First-principles data

A Ga atom (bonded to 4 O; 3.37 Å from the defect) at interstitial H (charge +1; as a hydroxyl; nearest metals Ga at 2.4 Å, Ga at 2.4 Å, Ga at 2.6 Å, Ga at 2.7 Å and Ga at 3.4 Å) in Ga$_{2}$O$_{3}$ with an amorphous structure was studied in DFT-r2SCAN (remark: such values missed their lab check; a learned potential made the glass), where its quadrupole coupling C_Q of ⁷¹Ga equals 20.7 MHz and its field-gradient asymmetry η equals 0.29.

A Ga atom (bonded to 4 O at 1.81 to 1.86 Å) (the lower in coupling of 2 such) in amorphous indium-gallium oxide (1:5 In:Ga) (pristine, quenched model 8) was studied in DFT-r2SCAN (remark: such values missed their lab check; a learned potential made the glass), where its quadrupole coupling C_Q of ⁷¹Ga equals 16.4 MHz and its field-gradient asymmetry η equals 0.64.

A Ga atom (bonded to 5 O at 1.88 to 1.99 Å) in amorphous gallium-zinc oxide (5:1 Ga:Zn) (pristine, quenched model 6) was studied in DFT-r2SCAN (remark: such values missed their lab check; a learned potential made the glass), where its quadrupole coupling C_Q of ⁷¹Ga equals 14.7 MHz and its field-gradient asymmetry η equals 0.43.

Within DFT-r2SCAN, a Ga atom (bonded to 4 O; 3.50 Å from the defect) at interstitial H (charge -1; as H on metal; nearest metals Ga at 1.6 Å, Ga at 2.7 Å, Ga at 2.9 Å, Zn at 3.2 Å and Zn at 3.4 Å) in amorphous In-Ga-Zn-O (In:Ga:Zn = 1:2:1) (remark: such values missed their lab check; a learned potential made the glass; usually not the lowest form at this charge) is found to have a quadrupole coupling C_Q of ⁷¹Ga of 14.9 MHz and a field-gradient asymmetry η of 0.53.

Within LAK on r2SCAN geometries, a Ga atom (bonded to 5 O; 3.33 Å from the defect) at interstitial H (charge -1; as H on metal; nearest metals In at 1.7 Å, In at 3.0 Å, Ga at 3.1 Å, Ga at 3.3 Å and Ga at 3.6 Å) in amorphous In-Ga-Zn-O (In:Ga:Zn = 2:3:1) (remark: such values missed their lab check; a learned potential made the glass; usually not the lowest form at this charge) is found to have a quadrupole coupling C_Q of ⁷¹Ga of -10.4 MHz.

A Ga atom (bonded to 5 O at 1.88 to 2.11 Å) in amorphous In-Ga-Zn-O (In:Ga:Zn = 3:2:1) (pristine, quenched model 3) was studied in DFT-r2SCAN (remark: such values missed their lab check; a learned potential made the glass), where its quadrupole coupling C_Q of ⁷¹Ga equals 5.0 MHz and its field-gradient asymmetry η equals 0.17.

A Ga atom (bonded to 6 O; to 5 O without the defect; 2.50 Å from the defect) at interstitial H (charge -1; as a hydroxyl; nearest metals In at 2.4 Å, Ga at 2.5 Å, Ga at 2.7 Å, In at 2.8 Å and In at 2.8 Å) in amorphous In-Ga-Zn-O (In:Ga:Zn = 1:4:1) was studied in DFT-r2SCAN (remark: such values missed their lab check; a learned potential made the glass; metals trap two of the electrons, and in HSE06 such forms are almost never as stable as charge +1; includes a lasting rearrangement of the glass), where its quadrupole coupling C_Q of ⁷¹Ga equals 12.1 MHz and its field-gradient asymmetry η equals 0.51.

A Ga atom (bonded to 4 O; to 5 O without the defect; 2.88 Å from the defect) at an O vacancy (charge 0; the missing O was bonded to 3 Ga; nearest metals Ga at 1.3 Å, Ga at 1.8 Å, Ga at 2.9 Å, Zn at 3.4 Å and Ga at 3.5 Å) in amorphous gallium-zinc oxide (2:1 Ga:Zn) was studied in HSE06 on r2SCAN geometries (remark: such values missed their lab check; a learned potential made the glass; includes a lasting rearrangement of the glass), where its quadrupole coupling C_Q of ⁷¹Ga equals 17.2 MHz.